Computed values

Task: estimate the PBE0-D3(BJ)//ωB97X-D3(BJ) result for electron-attachment-induced ligand dissociation of gaseous InCl3(py) into InCl3⁻ and py (py: pyridine) (remark: not checked against measurements).
Answer: minimum energy thermochemically required for the reaction at 0 K -1.05 eV

Task: estimate the HSE06 result for interstitial oxygen in a stack of amorphous HfO2 sandwiched between TaN(001) electrodes with 4.8 more O atoms per nm² (at a depth of 3.2 Å into the electrode from interface 1, 8.0×10¹³ cm⁻²) (remark: one site in one model; includes a wider rearrangement of the stack; not checked against measurements).
Answer: E^f at E_F of the metal electrode, vs. O2 molecules -1.77 eV

Q: What does HSE06 give for YAl2Si2 in P-3m1 (at the r2SCAN equilibrium geometry)?
A: The specific Sharvin conductance, (0001) plane is 0.144 ×10¹⁵ S/m², the specific Sharvin conductance, (10-10) plane is 0.520 ×10¹⁵ S/m², the specific Sharvin conductance, (11-20) plane is 0.524 ×10¹⁵ S/m² and the specific Sharvin conductance, (10-11) plane is 0.463 ×10¹⁵ S/m².

Q: What does ωB97X-D3(BJ) give for gaseous SiMe(SH)⁻ (doublet, anion of: methyl(sulfanyl)silicon)?
A: The Si–C interatomic distance is 1.950 Å, the Si–S interatomic distance is 2.269 Å and the angle subtended at Si by C and S is 92 deg.